{"formula": "V3Ir on Ge (110)", "xc": "r²SCAN", "interfacial energy per unit area (γ_int) [J/m2]": 1.17}
{"formula": "ZrSi on CdS (0001)", "xc": "r²SCAN", "interfacial energy per unit area (γ_int) [J/m2]": -0.47}
{"formula": "HfGe on c-BN (001)", "xc": "r²SCAN", "interfacial energy per unit area (γ_int) [J/m2]": 2.01}
{"formula": "Zr5Ge3 on Ge(001)", "xc": "r²SCAN", "interfacial energy per unit area (γ_int) [J/m2]": 0.55}